Calculated properties

* TaRhPtZn (I-4m2): LDA+SOC computed bandgap 0.00 eV
* SnPbAg2O4 (P-6m2): rSCAN computed minimum direct energy gap 0.750 eV
* Mg2CaSrAg2Si2N6 (C2): DFT-HSE06 conduction-band effective mass 0.37 mₑ
* antiperovskite GaNi3C: MACE-MPA-0 (machine-learned potential) polycrystalline longitudinal elastic wave velocity vl 5.470 km s⁻¹, polycrystalline transverse sound velocity 2.566 km s⁻¹, θD^el 389.1 K
* SnPb5S2Se4 (C2/m): DFT-PBEsol ΔHf -0.52 eV atom⁻¹
* VWCd2N4 (P-6m2): revTPSS N(E) within ~0.2 eV of EF 0.276 states/eV per atom, near-EF spin polarization -66.54 %, largest local magnetic moment (spin contribution) 0.661 Bohr magnetons
* MoTa4Zr (Amm2), -3% biaxial strain parallel to (010): SCAN+rVV10 computed bandgap 0.00 eV
* RbSeO4 (P-1), same cell size and shape as KSeO4: DFT-HSE06 computed bandgap 5.53 eV
* V3O (I-42m): r2SCAN+D3(BJ)-ATM N(E) within ~0.4 eV of EF 0.715 states/eV per atom
* thortveitite-type indium disilicate, -1.6% uniaxial deformation along [001]: DFT-PBEsol conduction-band effective mass 0.35 mₑ
* Sn2Ti3N5 (C2/m), -2% biaxial strain parallel to (010): DFT-r2SCAN volume per atom 12.1 Å³ per atom
* Zn2AuEu2Sb3 (P63/mmc), under 0.5 GPa: DFT-PBEsol magnetic moment 1.74 μB per atom
* TiCo5 (Cm): DFT-PBEsol polycrystalline longitudinal elastic wave velocity vl 6.221 km s⁻¹, polycrystalline transverse sound velocity 3.185 km s⁻¹, θD^el 478.6 K
* In2Au2Ni (P-3m1): PET-OMat-S (machine-learned potential) volume per atom 19.9 Å³ per atom
* In2Au2Mg2Sr (R-3m): rMS-RPBEl computed bandgap 0.00 eV
* Li7Rh (Fm-3m): DFT-r2SCAN ΔHf -0.01 eV atom⁻¹
* Na2Au2SeS5 (C2): DFT-HSE06 volume per atom 26.2 Å³ per atom
* C14H12N2S4 (P-1), under 8 GPa: rVV10 volume per atom 8.8 Å³ per atom
* Hf3V2Ti3 (Immm): DFT-PBEsol volume per atom 17.3 Å³ per atom
* AlBN2 (P3m1): GW (G₀W₀@r2SCAN) computed bandgap 5.83 eV
* MnGaSi (Pnma): DFT-PBEsol Hill shear modulus 133.6 GPa, Young's modulus (Voigt–Reuss–Hill average) 323.6 GPa, Poisson's ratio (Hill) 0.211, polycrystalline longitudinal elastic wave velocity vl 7.200 km s⁻¹, polycrystalline transverse sound velocity 4.357 km s⁻¹
* Al2Ga2Yb (I4/mmm): DFT-PBEsol (remark: doubtful: two programs disagree under PBEsol) N(E) within ~0.2 eV of EF 0.306 states/eV per atom
* CdZn2Te3 (Cmc21): DFT-PBEsol frequency of the lowest Γ-point optical mode (negative values denote imaginary frequencies) 34.21 cm-1
* Cu2SrO2 (I41/amd), +1.5% biaxial strain parallel to (110): DFT-r2SCAN computed bandgap 2.01 eV; vs measured: unstrained Cu2SrO2 (I41/amd): band gap 3.3 eV (298 K)
* HfTiSi4 (F222), +2.4% biaxial strain in the (001) plane: DFT-r2SCAN volume per atom 15.6 Å³ per atom
* Zn3Hg3Se4Te2 (P3m1), -3% uniaxial deformation along [0001]: DFT-r2SCAN volume per atom 27.7 Å³ per atom
* TlI-type tin(II) sulfide, +0.8% uniaxial deformation along [010]: rev-vdW-DF2 threshold energy for strong absorption (10 per micrometer) 1.308 eV, optical reflectance for 589 nm light 54.42 %, n(589 nm) 5.262, extinction coefficient at 589 nm 2.639, n(193 nm) 0.945, extinction coefficient at 193 nm 1.978; vs measured: unstrained SnS (orthorhombic): refractive index 3.6 (single crystal, infrared, extrapolated to zero wavelength, excluding lattice and free-carrier parts, infrared reflection)
* vanadyl difluoride (C2/c): AM05 N(E) within ~0.4 eV of EF 0.431 states/eV per atom, near-EF spin polarization 91.89 %, largest local magnetic moment (spin contribution) 1.024 Bohr magnetons
* CoMn5 (P-62m), +3% shear deformation between [0001] and [11-20]: WC N(E) within ~0.2 eV of EF 1.250 states/eV per atom
* AgRuW2 (Pmm2), under 4 GPa: MACE-MPA-0 (machine-learned potential) volume per atom 15.3 Å³ per atom
* Mo3W3Si2 (R32): optB88-vdW N(E) within ~0.2 eV of EF 0.453 states/eV per atom
* CsMgBiCl6 (P312), at 3 GPa: DFT-r2SCAN computed minimum direct energy gap 4.238 eV